Simulation summary

Calculations on a pair made of germanium substituting for aluminum and hafnium substituting for aluminum in AlN (charge -1, spin 1/2, about Cs symmetry, nucleus: Ge with 3 N at 1.99 to 2.00 Å and 1 Hf at 2.59 Å, part of the defect, 2.59 Å from the atom with the most spin) with hybrid DFT (HSE06) (remark: the isotropic part lacks core polarization) yield a principal ⁷³Ge hyperfine value (smallest in size) of 62.9 MHz, a principal ⁷³Ge hyperfine value (middle in size) of 78.3 MHz and a principal ⁷³Ge hyperfine value (largest in size) of 82.7 MHz.

Calculations on substitutional silver in Ge (at the measured lattice, charge -2, spin 1/2, about Cs symmetry, nucleus: Ge with 4 Ge at 2.43 to 2.46 Å, 6.17 Å from the atom with the most spin) with hybrid DFT (HSE06) (remark: probably depends on the cell's size; sensitive to the k-mesh; the isotropic part lacks core polarization) yield a principal ⁷³Ge hyperfine value (smallest in size) of -4.61 MHz, a principal ⁷³Ge hyperfine value (middle in size) of -4.61 MHz and a principal ⁷³Ge hyperfine value (largest in size) of -7.08 MHz.